Computed values

| Compound | System | Functional | Remark | Result |
|---|---|---|---|---|
| amorphous HfO2 with 6.7 OH/nm² | (cyclopentadienyl)trimethoxohafnium adsorbed on a full inhibitor layer of (dimethylamino)trimethylsilane (bound by SiMe3(NMe2) + H* → SiC3H9* + C2H7N; 2.5 per nm²), 1.19 nm² of surface per supercell | transition-state theory on rev-vdW-DF2//r2SCAN+rVV10 | not checked against measurements; one patch of a glass that a learned potential made; with estimated vibrations | molecular desorption activation energy from the local Arrhenius slope at 250 °C 0.62 eV; log10 of the molecular desorption rate constant in s⁻¹ at 150 °C 10.9; log10 of the molecular desorption rate constant in s⁻¹ at 250 °C 12.4 |
| amorphous Al2O3 with 7.2 OH per nm² | reaction [C6H5N]H* + InCp → [C6H5N]In* + CpH (InCp = (cyclopentadienyl)indium) at a full inhibitor layer of aniline (bound by aniline + OH* → C6H6N* + H2O; 4.5 per nm²), less one molecule per cell,, 1.11 nm² cell | ωB97M-V//r2SCAN+rVV10 | not checked against measurements; one patch of a glass that a learned potential made; the slab has a lower form | apparent activation energy relative to the separated reactants 1.02 eV; E_TS − E_IS, with the adsorbed state as initial state (IS) 1.52 eV; ΔE_r for forming the adsorbed products from the non-interacting reactants 0.24 eV; overall energy change of reaction from isolated reactants to isolated products 0.87 eV |
| clean copper (111) surface | bis(cyclopentadienyl)dimethylhafnium adsorbed on a full inhibitor layer of 3-hexyne (bound by hexyne → C6H9* + ½ H2; 2.7 per nm²), less one molecule per cell,, 1.48 nm² periodic slab, gas held at 10 Pa | transition-state theory on optB88-vdW//r2SCAN+rVV10 | not checked against measurements; with estimated vibrations | log10 of the equilibrium fractional coverage by the intact molecule at 250 °C, ignoring reactions -3.6 |
| clean tungsten (110) surface | reaction C4H7O* + H2O → C4H8O + OH* at a full inhibitor layer of butanoic acid (bound by nPrCOOH → C4H7O* + O* + ½ H2; 4.0 per nm²), 1.48 nm² periodic slab, gas held at 10 Pa | transition-state theory on r2SCAN+rVV10 | this method missed its lab check on layers' densities and losses; the loss may only thin the layer | common logarithm of the net per-site reaction rate in s⁻¹ at 150 °C, competition from other reactions ignored -4.8; common logarithm of the net per-site reaction rate in s⁻¹ at 250 °C, competition from other reactions ignored -2.0; common logarithm of the net per-site reaction rate in s⁻¹ at 350 °C, competition from other reactions ignored -0.8; common logarithm of the net per-site reaction rate in s⁻¹ at 450 °C, competition from other reactions ignored 0.1 |
| clean (100)-oriented TiN surface | Mo(CO)6 adsorbed on a full inhibitor layer of benzaldehyde (bound by benzaldehyde → benzaldehyde*; 2.2 per nm²), less one molecule per cell,, 1.78 nm² periodic slab, gas held at 10 Pa | transition-state theory on rev-vdW-DF2//r2SCAN+rVV10 | not checked against measurements; its electronic state is in doubt; with estimated vibrations | log10 of the equilibrium fractional coverage by the intact molecule at 250 °C, ignoring reactions -7.7 |
| clean ruthenium (0001) surface | reaction Ru(tmm)(CO)3 → Ru(tmm)(CO)2* + CO* (Ru(tmm)(CO)3 = tricarbonyl(trimethylenemethane)ruthenium) at a full inhibitor layer of butyl(dimethylamino)dimethylsilane (bound by SiMe2(nBu)(NMe2) → SiC8H20N* + ½ H2; 1.9 per nm²), 1.57 nm² of surface per supercell | r2SCAN+rVV10 | not checked against measurements; the inhibitors move aside, over an unknown barrier | ΔE_r for forming the adsorbed products from the non-interacting reactants -3.53 eV |
| clean molybdenum (110) surface | reaction C2H5O* → C2H5* + O* at a full inhibitor layer of ethanol (bound by EtOH → C2H5O* + ½ H2; 5.9 per nm²), 1.54 nm² of surface per supercell | transition-state theory on r2SCAN+rVV10 | this method missed its lab check on layers' densities and losses; the products may lie far above their lowest places; the reference surface relaxed to a lower form; the top and products are at different molecules of the layer; with estimated vibrations | log10 of the rate constant of the reverse reaction in s⁻¹ at 250 °C -3.3 |
| amorphous Si3N4 with 4.3 NH2 and 4.3 NH per nm², carrying the product of N-H* + MoO2(acac)2 → N-MoO2(acac)* + Hacac | reaction MoO2(acac)* + H2 → MoHO2* + Hacac, 2.33 nm² of surface per supercell | r2SCAN+rVV10 | one patch of a glass that a learned potential made; the precursor's own reaction is doubtful; the reference surface relaxed to a lower form; the slab has a lower form | d_TS(H–O) of the bond formed in the reaction 1.35 Å; d_TS(Mo–H) of the bond formed in the reaction 1.92 Å; H-H separation in the transition state, bond broken in the reaction 0.91 Å; Mo-O interatomic distance at the TS geometry (shorter of two bonds broken in the reaction) 2.11 Å; molybdenum–oxygen distance in the transition state for the longer of the two such bonds broken in the reaction 2.96 Å; lower bound on the imaginary frequency along the reaction coordinate at the transition state 695 cm⁻¹ |
| amorphous SiO2 with 4.1 OH/nm² | reaction [C7H5O2]* + MoO2Cl2 → Cl* + [C7H5O2]MoO2Cl at a full inhibitor layer of benzoic acid (bound by PhCOOH + OH* → C7H5O2* + H2O; 3.4 per nm²), 1.45 nm² of surface per supercell | optB88-vdW//r2SCAN+rVV10 | not checked against measurements; one patch of a glass that a learned potential made; the by-product is still bonded; the slab has a lower form | ΔE_rxn from separated reactants to the byproduct-bound intermediate 0.56 eV |
| native oxide of molybdenum, modeled as amorphous MoO3 with 4.1 OH per nm² | tetrakis(dimethylamido)hafnium adsorbed on a full inhibitor layer of bis(dimethylamino)dimethylsilane (bound by SiMe2(NMe2)2 + H* → SiC4H12N* + C2H7N; 2.0 per nm²), 1.46 nm² periodic slab, gas held at 10 Pa | transition-state theory on r2SCAN+rVV10 | not checked against measurements; one patch of a glass that a learned potential made; with estimated vibrations | log10 of the equilibrium fractional coverage by the intact molecule at 250 °C, ignoring reactions -5.3 |